First-principles data

formula  space group  case  theory  remark  result  measured
AgRbTe  #194  -  PBE  -  theoretical least direct gap 0.41 eV  -
BeLi4P2  #115  -  LAK  -  net moment 0.00 μB per atom  -
AgAsBa  #194  -  r2SCAN  -  electronic permittivity by r2SCAN 12.33  -
Er6AcIr2Po2  Imm2  -  r2SCAN  -  energy of formation -0.92 eV per atom  -
Be2MgSe3  #36  -  r2SCAN+rVV10  -  energy of formation -1.08 eV per atom  -
LaRh2B2C  I4/mmm  -  r2SCAN  -  net moment 0.00 μB per atom  -
Li8Mn2N4O  #87  -  r2SCAN+rVV10  -  theoretical band gap 0.24 eV  -
Bi4KLa5Te2  #164  -  optB86b-vdW  -  net moment 0.00 μB per atom  -
tetragonal O3PbV  -  -  r2SCAN  -  bulk modulus 65 GPa  -
C2Gd6O5  #166  -  r2SCAN  the magnetic order is undecided  largest atomic moment 6.94 μB; magnetisation 0.00 T; size of the spin polarisation at Fermi level 0.0 %; lead of parallel spins over the best other order -2 meV per magnetic atom  -
H6LiMn2Re  #225  -  r2SCAN+rVV10  -  energy of formation -0.10 eV per atom  -
Mn5O8V  #12  -  r2SCAN+U  -  theoretical band gap 0.67 eV  -
H6La2Ni  #11  -  r2SCAN  -  density 5.03 g/cm³; energy above competing phases 34 meV/atom; cohesive energy 3.53 eV/atom  -
ordered Ba0.45Sr0.55O  #166  -  r2SCAN  -  volume 19.0 Å³ per atom  -
Cs2PtS2  #71  -  HSE06  -  theoretical band gap 2.35 eV  -
Cs3AuS2  R-3c  -  HSE06  -  theoretical least direct gap 3.11 eV  -
NaBaSeF  P4/nmm  -  HSE06  -  theoretical least direct gap 3.77 eV  -
FLi3O  #63  -  r2SCAN  -  theoretical band gap 4.69 eV  -
CrO6Sb3  #5  -  r2SCAN+U  -  density 6.41 g/cm³; energy above competing phases 306 meV/atom  -
Ca2Cu2O5  #63  -  r2SCAN  -  net moment 0.00 μB per atom  -
K2PH2  Imm2  -  HSE06  -  theoretical least direct gap 1.87 eV  -
beta-SO3  P21/c  -  r2SCAN  -  energy of formation -1.12 eV per atom  formation enthalpy = -454.51 kJ/mol (beta)
CuScPN3  Cc  -  HSE06  -  energy of formation -0.81 eV per atom  -
Ba2O6VW  #225  double counting: following, kelvin: 600  PBEsol+DMFT at 600 K  -  magnetic ions' share of the states at the poorer edge of the gap by DMFT, taken as 0 if there is no gap or a wide band sets it 6 %  -